Calculated properties

an O vacancy with 2 N in place of 2 O beside it near the interface of Al2O3 on Al0.25Ga0.75N(0001) (0.8 Å into the amorphous Al2O3 from interface 1, the Ga face, (0001), of Al0.25Ga0.75N against Al2O3) was studied in TASK (remark: one site in one model; the same calculation in HSE06 missed its lab check), where its trap energy ET − EV for the 0/-2 transition, with respect to the Al0.25Ga0.75N valence band equals 3.13 eV.
Within ωB97X-D3(BJ), RuCl2(CO)3 + CH3 → RuCl(CO)3 + CH3Cl (abstraction, gas phase) is found to have a S(products) − S(reactants) at 298 K and 1 bar of 12.3 J/(mol K) and a zero-point energy difference (products minus reactants) of 15.1 kJ mol⁻¹.
Within ωB97M-V//r2SCAN+rVV10, W(NtBu)2(NMe2)2 adsorbed on bare hexagonal La2O3(0001) (coverage 0.62 per nm², intact) (remark: not checked against measurements) is found to have a ΔE_ads (negative means binding) of -2.36 eV.
the aqueous cleavage of the Si-O bond of Si-OH at a corner of the cube Si8O12, whose other corners bear H (a cluster model of SiO2) by OH⁻ (3 further explicit waters, etchant at 1 mol/L, associative path) was studied in ωB97M-V/C-PCM//B3LYP-D4 (remark: this method missed its lab check; the change with temperature is unreliable), where its log10 of the Eyring rate constant per bond (s⁻¹) at 80 °C and 1 M etchant equals 3.2.
Within rev-vdW-DF2, CH2CH2OH adsorbed on (CH3)3CN-precovered Mo(110) with 2.9 (CH3)3CN per nm² (1.75 nm² cell) is found to have an O-H bond length of the adsorbed species of 0.98 Å.
Mg-Mo co-doped m-HfO2 (P21/c), 6.25 cat% Mg and 6.25 cat% Mo (stress-free, one quasi-random Hf28Mg2Mo2O64 cell) was studied in r2SCAN+rVV10 (remark: not checked against measurements), where its orientationally averaged ε∞ equals 4.81.
a Ga vacancy near the interface of HfO2 on GaAs(110) (7.1 Å into the GaAs from interface 2, the lower (110) face of GaAs against HfO2, at a site bonded to 4 As) was studied in HSE06 hybrid DFT (remark: one site in one model; a metastable level; this method missed its lab check), where its vertical charge transition level above the GaAs VBM (charge -1 → -2) equals 0.64 eV, its energy gained by relaxing the defect in charge state -2 from the geometry of charge state -1 equals 0.29 eV, its vertical charge transition level above the GaAs VBM (charge -2 → -1) equals 0.15 eV, its energy gained by relaxing the defect in charge state -1 from the geometry of charge state -2 equals 0.20 eV and its 1D configuration coordinate offset ΔQ, charge states -1/-2 equals 3.7 amu^½ Å.
Within CCSD(T)//ωB97X-D3(BJ), the gas-phase dissociative ionization e⁻ + Al(EtCp)Me2 → AlMe2 + EtCp⁺ + 2 e⁻ (remark: not checked against measurements; a ground state's spin is unsure) is found to have a thermochemical reaction threshold ΔE(0 K) of 11.42 eV.
Within r2SCAN+rVV10, the etch step (*O)2SiF2 + SF4(g) → (*O)SiF3 + *OSF3 (SF4 breaking the Si-O back bond; once the site has reacted with 1 HF) on amorphous SiO2 with 4.1 OH per nm² (at the Si that starts bonded to F at 1.57, F at 1.58, O at 1.59 and O at 1.61 Å, whose 1.61 Å bond breaks, 1.45 nm² cell) (remark: one patch of a glass that a learned potential made; one site of one small amorphous model; the surface is metastable, as it has a lower form) is found to have a slab valence band maximum (VBM) including surface states, relative to vacuum, before reaction of -8.03 eV, a slab conduction band minimum (CBM) including surface states, relative to vacuum, before reaction of -1.70 eV and a change in the slab's outward dipole per simulation cell from the unreacted surface to the products before desorption of -0.04 e Å.
a single F adatom on bare RuAl(110) was studied in r2SCAN+rVV10 (remark: this method missed its lab check on barriers; the program warned about an electronic state; the slab's magnetism may be an artefact), where its hopping diffusion barrier E_hop along the next-easiest direction after the easiest equals 0.611 eV.
Within transition-state theory on r2SCAN+rVV10, the reaction Si-O + HCl → Si-Cl + H-O of one molecule with one Si-O bond in amorphous Si4O5N2 network (at one 1.62 Å bond picked as typical, with the attacked Si bonded to 3 O and 1 N, and the leaving O to 2 Si at an angle of 124° to the bond) (remark: not checked against measurements; a learned potential made the glass; the attacked bond doesn't fully break; no tunnelling or back reaction) is found to have a log10 of the pre-exponential factor in s⁻¹ at 25 °C, including the zero-point contribution of 11.6, a log10 of the rate constant in s⁻¹ from the pre-reaction complex at 400 °C of -1.1, a log10(r/s⁻¹) for the per-bond rate r at 400 °C and an equilibrium gas pressure of 1 bar of -8.2, a log10 of the pre-exponential factor in s⁻¹ at 400 °C, including the zero-point contribution of 12.3, a log10 of the rate constant in s⁻¹ from the pre-reaction complex at 900 °C of 4.9 and a log10(r/s⁻¹) for the per-bond rate r at 900 °C and an equilibrium gas pressure of 1 bar of -2.3.
Within DFT (PBEsol), Sn-alloyed polar Pca2₁ Hf0.5Zr0.5O2 with Sn on 6.25% of cation sites (clamped to the polar phase's (111) plane at -2% biaxial strain, in its own lowest orientation, one quasi-random Hf15Zr15Sn2O64 cell) (remark: not checked against measurements) is found to have an energy relative to the polar orthorhombic Pca2_1 film of -0.4 meV per formula unit.
A recoiling Mo atom in MoS2 (2H polytype, bonded to 6 S, 150-atom cell at 0 K, at r2SCAN+rVV10's lattice, kicked along [-1 0.73 0.27 -0.02], 55° from pointing at a bonded neighbour, on a line that passes 0.8 Å from the Mo atom 3.1 Å ahead, one trajectory after a recoil of 42.8 eV) was studied in r2SCAN molecular dynamics, where its distance between the recoiling atom and its original site 6.13 fs into the recoil equals 0.56 Å, its distance between the recoiling atom and its original site 10 fs into the recoil equals 0.89 Å, its distance between the recoiling atom and its original site 14.1 fs into the recoil equals 1.23 Å, its distance between the recoiling atom and its original site 20.09 fs into the recoil equals 1.67 Å, its distance between the recoiling atom and its original site 29.91 fs into the recoil equals 2.19 Å and its distance between the recoiling atom and its original site 46.35 fs into the recoil equals 2.67 Å.
an extra Mo atom in amorphous Al3O3N (charge 0, mean over cells) was studied in HSE06 on r2SCAN geometries (remark: not checked against measurements; a learned potential made the glass; an electronic state is unsure), where its migration energy barrier to a distance of 10 Å, referenced to the lowest site equals 3.45 eV.
Fe on Ga's site next to interstitial F in wurtzite GaN (P63mc) (charge -1, spin 5/2, about Cs symmetry, nucleus: N with 3 Ga at 1.88 to 1.96 Å and 1 Fe at 2.06 Å, 2.06 Å from the atom with the most spin) was studied in HSE06 hybrid DFT, where its p contribution to the site's PAW-sphere spin magnetisation equals 0.099 electrons.
Within HSE06-D3(BJ)//r2SCAN+rVV10, the reaction SbH* → Sb* + H* (decomposition of an adsorbed fragment; the group's H moves to a surface Ge atom that is two bonds from its site) bridging the two atoms of one dimer (Ge and Ge) on otherwise clean Ge(001)-2×1 (2.56 nm² cell) (remark: not checked against measurements) is found to have an E_rxn of 0.21 eV.
Al2Se2Te quintuple layer of α-In2Se3 type (Se-Al-Te-Al-Se from the top) (in a form with sixfold metals and the middle anion centred (AbCaB), on its own relaxed lattice) was studied in DFT-LDA (remark: not checked against measurements; the gap closes away from the polar form, so it's sensitive to the k-mesh), where its energy measured from that of the polar configuration equals -130.75 meV per 5-atom cell.
Within LAK on r2SCAN geometries, a Ga atom (neighbours O at 1.84, 1.90 and 1.91 Å; H at 1.62 Å; nearest metal Ga at 2.86 Å; 1.62 Å from the defect) at an O vacancy holding one H (charge 0; as H on metal; the missing O was bonded to 2 Ga and 1 Zn; nearest metals Ga at 1.7 Å, Ga at 1.9 Å, Zn at 2.0 Å, Zn at 3.1 Å and Ga at 3.3 Å) in a-GaZnO (Ga:Zn = 2:1) (remark: not checked against measurements; a learned potential made the glass; it may ionize in a larger cell; the isotropic part lacks core polarization; this form is never the stable one in HSE06) is found to have an isotropic average Tr(A)/3 of the ⁶⁹Ga hyperfine tensor of -130 MHz, a ⁶⁹Ga principal hyperfine coupling (smallest in magnitude) of -111 MHz, a gallium-69 principal hyperfine parameter A of intermediate magnitude of -139 MHz and a largest-magnitude principal component of the gallium-69 hyperfine interaction of -140 MHz.
Within PBEsol on HSE06 geometries, a defect pair of a substitutional Ga impurity at the Mg site and a substitutional Li impurity at the Mg site in MgO (magnesia) (charge -1, spin 1/2, about C2v symmetry, nucleus: O with 1 Ga at 2.03 Å, 4 Mg at 2.07 to 2.10 Å and 1 Li at 2.21 Å, 2.03 Å from the atom with the most spin, mean of 2 alike) (remark: this charge is never the stable one) is found to have an isotropic ¹⁷O hyperfine constant A_iso of -98.5 MHz, a ¹⁷O anisotropic HFCC A_aniso (A∥ = A_iso + 2A_aniso) of -8.76 MHz, an e²qQ/h for ¹⁷O of -2.42 MHz and an integrated spin magnetization in the atom's Voronoi volume of 0.063 electrons.
Sn-doped GaAs (F-43m, 3.4×10²⁰ cm⁻³, 1.56% of As sites substituted) (periodic array of neutral dopants, at the undoped r2SCAN lattice, no spin-orbit coupling) was studied in TASK on r2SCAN geometries (remark: not checked against measurements; its carriers are neither clearly free nor bound; the valence band edge is ill-defined), where its Ev(doped) − Ev(undoped) for the lowest sublevel of the split edge equals -0.289 eV, its spectral weight w of the lowest-lying state split from the VB edge equals 28 %, its energy shift upon doping of the second-lowest component of the split valence band maximum equals 0.193 eV and its spectral weight of the second-lowest sublevel of the split valence band edge equals 71 %.
Hf0.5Zr0.5O2:(Ba,W) in the polar Pca2₁ phase, on 3.12% and 3.12% of cation sites respectively (stress-free, one quasi-random Hf15Zr15BaWO64 cell) was studied in DFT-LDA (remark: not checked against measurements), where its Hill average of the bulk modulus, KH equals 210 GPa and its Hill-averaged shear modulus equals 105 GPa.
the reaction SiH2I2* → SiH2I* + I* on Co/Si-terminated CoSi(100) precovered with 3.2 Me-amd per nm² (1.56 nm² cell, Me-amd: N,N'-dimethylacetamidinate) was studied in harmonic transition-state theory on optB88-vdW//rev-vdW-DF2 (remark: the same calculation in rev-vdW-DF2 missed its lab check on clean surfaces' barriers; the layer has a lower arrangement that the search missed; the saddle has no imaginary mode on a rigid slab; any barrier to entering the layer is left out; the saddle is mainly another motion than the bond's breaking), where its log10 of the reactive sticking probability at 300 °C, assuming no blocking by the layer equals -2.7.
Within r2SCAN meta-GGA, a Ga atom (bonded to 4 O; 3.16 Å from the defect) at interstitial H (charge -1; as H on metal; nearest metals Zn at 1.6 Å, Zn at 1.7 Å, Zn at 2.9 Å, Zn at 3.1 Å and Ga at 3.2 Å) in amorphous Ga-Zn oxide (Ga:Zn = 1:2) (remark: such values missed their lab check; a learned potential made the glass; usually not the lowest form at this charge) is found to have a ⁷¹Ga quadrupolar coupling constant C_Q of 17.4 MHz and a η (EFG) of 0.28.
the gas-phase dissociative ionization e⁻ + FeCp(CO) → Fe(CO) + Cp⁺ + 2 e⁻ was studied in CCSD(T)//ωB97X-D3(BJ) (remark: not checked against measurements; some of this molecule's thresholds have a large triples correction; a ground state's spin is unsure), where its thermochemical reaction threshold ΔE(0 K) equals 12.80 eV.
Within transition-state theory on ωB97M-V//r2SCAN+rVV10, the ligand transfer Cl* + Al(CH3)3 → CH3* + AlCl(CH3)2, which hands CH3 to a top La atom (originally bonded to 8 Cl) on LaCl3(10-10) slab (1.96 nm² cell) (remark: r2SCAN+rVV10 missed its lab check on barriers; a lower path may exist; the products lie above the transition state) is found to have a log10 of the rate per vacant site in s⁻¹ for barrier crossing from the gas phase, 1 Torr and 150 °C of -7.7, a log10 of the rate per vacant site in s⁻¹ for barrier crossing from the gas phase, 1 Torr and 250 °C of -6.4, a log10 of the rate per vacant site in s⁻¹ for barrier crossing from the gas phase, 1 Torr and 350 °C of -5.5, a log10 of the rate coefficient in s⁻¹ for crossing the activation barrier from the adsorbed state, 150 °C of -6.0, a log10 of the rate coefficient in s⁻¹ for crossing the activation barrier from the adsorbed state, 250 °C of -2.6 and a log10 of the rate coefficient in s⁻¹ for crossing the activation barrier from the adsorbed state, 350 °C of -0.2.
Within r2SCAN meta-GGA, cleavage on the (10-11) plane of Bi (bismuth) (R-3m, rhombohedral) (A7 structure) (remark: this method missed its lab check; may depend on the slab's thickness; leaves out plastic flow and lattice trapping) is found to have a minimum Griffith mode-I fracture toughness over crack-front directions of 0.177 MPa m^0.5 and a Griffith K_Ic for the toughest crack-front direction of 0.213 MPa m^0.5.
Within RPBE on rescaled r2SCAN geometries, a free-standing 3.15 nm thick (100) film of PtAl2 (platinum dialuminide) (Fm-3m, cubic) (21 atomic layers, both faces Al-terminated) is found to have a Fermi-level DOS per atom of 0.390 states/(eV atom).
a Si vacancy with 3 added H atoms near the HfO2/Si(001) interface (3.1 Å into the Si from interface 1, the upper (001) face of Si against HfO2) was studied in HSE06 hybrid DFT (remark: one site in one model; not checked against measurements), where its binding energy (positive if bound) relative to 3 separate atoms of interstitial H 7.9 Å into the Si (Fermi level at the CBM of Si) equals 5.68 eV.
The band of the antisymmetric C-H stretch of CH3 bonded to N (the 2nd highest in wavenumber of 3 such; 8 modes per cell) at the reacting site after the step Hf(NMe2)4 → Hf(NMe2)3* + NMe2* on pristine Ir(111) (1.0 nm² cell) was studied in r2SCAN+rVV10 (remark: such values missed their lab check in r2SCAN+rVV10; the product may have lower forms), where its min. harmonic freq. in the band equals 2984 1/cm and its harmonic vibrational frequency of the band's highest mode equals 3082 1/cm.
Within r2SCAN+rVV10, rock salt GaN with Cr on 25% of the cation sites (stress-free, one quasi-random Ga36Cr12N48 cell) (remark: an electronic state is unsure) is found to have an average volume per cation of 18.55 Å^3 and a net spin moment per supercell from a spin-parallel start of 36 μ_B.
N on O's site next to N on O's site in HfZrO4 (Pc) (polar orthorhombic phase, Hf and Zr in alternate (001) planes, charge +3, spin 1/2, on the O site with 2 Hf and 1 Zr at a mean 2.11 Å and the O site with 2 Hf and 2 Zr at a mean 2.19 Å, about C1 symmetry, nucleus: O with 2 Zr at 1.97 to 2.15 Å and 1 Hf at 2.09 Å, 3.07 Å from the atom with the most spin) was studied in r2SCAN on HSE06 geometries, where its integrated spin magnetization in the atom's Voronoi volume equals 0.028 electrons.
the reaction Ru(EtCp)2* + H* → Ru(EtCp)* + EtCpH* on Ru(10-11) (EtCpH: 1-ethylcyclopentadiene) was studied in harmonic transition-state theory on r2SCAN+rVV10//rev-vdW-DF2 (remark: the same calculation in rev-vdW-DF2 missed its lab check on barriers; the path may rise further; only an estimate, as no saddle converged), where its log10 of the forward rate constant in site⁻¹ s⁻¹ at 200 °C and unit coverages equals -3.8, its log10 of the forward rate constant in site⁻¹ s⁻¹ at 300 °C and unit coverages equals -0.8, its log10 of the forward rate constant in site⁻¹ s⁻¹ at 400 °C and unit coverages equals 1.2 and its log₁₀(k_−1/s⁻¹), reverse step, per site with θ = 1 for each reacting adsorbate, T = 300 °C equals -21.8.